Simulation summary

HSE06 (relaxed in HSE06) predicts that H interstitial in amorphous InGaZnO4 (mean across sites, EF at CBM, reservoir ½H2) (remark: a learned potential made the glass; not checked against measurements) has a ΔEf (charge +1) of -0.65 eV and a formation energy of the defect with charge -1 (non-hydride configurations excluded at charge -1) of 1.06 eV.
rev-vdW-DF2 predicts that cyclo[C(CH2CH3)CH2CH2CH2CH2CH2] adsorbed on Mo(110) (remark: this method missed its lab check) has a formation energy ΔEf with respect to gaseous CH4 and H2 of 4.80 eV.
optB88-vdW//rev-vdW-DF2 predicts that CH3C(CH)CHC(CH3)CH2O* on Ru(0001) (remark: the same calculation in rev-vdW-DF2 missed its lab check) has a ΔEf (vs. CH4(g), H2O(g), H2(g)) of 4.62 eV.
r²SCAN+rVV10//rev-vdW-DF2 predicts that CHOH adsorbed on Rh(111) precovered with 9.9 CO per nm² (1.01 nm² cell) (remark: the same calculation in rev-vdW-DF2 missed its lab check on clean surfaces; the slab's lower magnetic state isn't used) has a ΔEf (vs. CH4(g), H2O(g), H2(g)) of 1.28 eV and a change in adsorption energy relative to the clean surface (positive = weaker binding) of 0.01 eV.
rev-vdW-DF2 gives atomic Ir adsorbed on Ir(111) precovered with 9.7 Zn per nm² (1.03 nm² cell) (remark: this method missed its lab check on clean surfaces) a formation energy relative to Ir(s) of 0.87 eV and a change in adsorption energy relative to the clean surface (positive = weaker binding) of -0.96 eV.